aluminium nitride, complex formed by Li at the Al position and O at the N position, charge +1, spin 1, about Cs symmetry, nucleus: N with 4 Al at 1.88 to 1.90 Å, 2.93 Å from the atom with the most spin, mean of 2 alike | HSE06 | isotropic ¹⁴N hyperfine coupling a 1.30 MHz | axial ¹⁴N hyperfine coupling b (A∥ = a + 2b) 1.19 MHz | quadrupole coupling eQVzz/h of ¹⁴N 0.19 MHz | field-gradient asymmetry η 0.43 | net spin on the atom (in its Voronoi cell) 0.040 electrons | net s spin on the atom (in its PAW sphere) 0.002 electrons